[r2SCAN] RbHgBr3 (Pm-3m, #221), on the lattice of CsHgBr3: mean density of states in a window of roughly ±0.2 eV centred on E_F = 0.154 states/eV per atom